a-InGaZnO₄ at a low density of 5.53 g/cm³, O atom (bonded to 2 In and 1 Zn; 3.16 Å from the defect) at an O vacancy holding two H (charge 0; as two H on metals; the missing O was bonded to 3 In and 1 Ga; nearest metals Ga at 1.9 Å, In at 2.3 Å, In at 2.4 Å, In at 2.8 Å and In at 3.6 Å) / HSE06 on r2SCAN geometries (remark: such values missed their lab check; a learned potential made the glass; includes a lasting rearrangement of the glass) / ¹⁷O C_Q 5.67 MHz
a-InGaO (In:Ga = 2:1), O atom (bonded to 2 In and 1 Ga; 3.17 Å from the defect) at an O vacancy holding one H (charge -1; as H on metal; the missing O was bonded to 2 In and 1 Ga; nearest metals In at 1.4 Å, In at 1.9 Å, Ga at 2.2 Å, In at 3.4 Å and In at 3.4 Å) / r2SCAN (remark: such values missed their lab check; a learned potential made the glass; metals trap two of the electrons, and in HSE06 such forms are almost never as stable as charge +1) / ¹⁷O C_Q 4.54 MHz / electric field gradient asymmetry parameter 0.48
a-In–Ga–Zn–O with cation ratio In:Ga:Zn = 1:1:2, O atom (bonded to 2 Ga and 1 Zn at 1.84 to 2.15 Å), defect-free, quenched sample 3 / HSE06 on r2SCAN geometries (remark: such values missed their lab check; a learned potential made the glass) / ¹⁷O C_Q 5.15 MHz
amorphous In-Ga-Zn oxide (In:Ga:Zn = 3:1:1), O atom (bonded to 4 In; 3.81 Å from the defect) at an O vacancy (charge +2; the missing O was bonded to 2 In, 1 Ga and 1 Zn; nearest metals Zn at 2.1 Å, In at 2.4 Å, Ga at 2.5 Å, In at 2.7 Å and Zn at 3.3 Å) / r2SCAN (remark: such values missed their lab check; a learned potential made the glass; includes a lasting rearrangement of the glass) / ¹⁷O C_Q -2.05 MHz / electric field gradient asymmetry parameter 0.15